Calculated properties

One impact of a neutral 50 eV Ar atom on Br-passivated 2×1 Si(100) surface with each dimer atom capped by a single Br (incident along the normal, aimed at a point 0.1 Å from the highest Si atom, on a line that passes 0.77 Å from Br 2.1 Å above the top and 0.10 Å from Si at the top, slab at 0 K) was studied in RPBE on r2SCAN geometries (remark: not checked against measurements; not converged with the k-mesh; one trajectory, not a mean), where its net energy change of the relaxed slab plus any departed species at rest, relative to the pristine slab and the free projectile equals 12.34 eV.
Within DFT-r2SCAN, one impact of a neutral 25 eV Ar atom on α-cristobalite SiO2(101) with 4.9 single silanols per nm², after adding 2.5 HCl per nm² (incident along the normal, on a line that passes 1.64 Å from O 0.3 Å below the top and 1.97 Å from H at the top, slab at 0 K) (remark: not checked against measurements; a longer run might end differently; one trajectory, not a mean) is found to have a net energy change of the relaxed slab plus any departed species at rest, relative to the pristine slab and the free projectile of 1.09 eV.
One impact of a neutral 5 eV F atom on bare Cu(111) slab (incident along the normal, on a line that passes 0.71 Å from Cu at the top and 1.90 Å from Cu at the top, slab at 0 K) was studied in DFT-r2SCAN (remark: not checked against measurements; a longer run might end differently; one trajectory, not a mean), where its long-term energy change, relaxed F-bearing slab and sputtered species at rest, relative to the intact slab plus the free F projectile equals -3.88 eV.
Within r2SCAN+rVV10 on r2SCAN geometries, one impact of a neutral 5 eV H atom on rearranged amorphous Si3N4 with NH2 and NH groups (incident along the normal, aimed at a point 0.1 Å from the highest Si atom, on a line that passes 0.60 Å from H 0.7 Å above the top and 0.66 Å from N at the top, slab at 0 K) (remark: not checked against measurements; a longer run might end differently; one trajectory, not a mean; a learned potential made the glass; too near zero to tell its sign) is found to have a long-term energy change, relaxed H-bearing slab and sputtered species at rest, relative to the intact slab plus the free H projectile of 0.04 eV.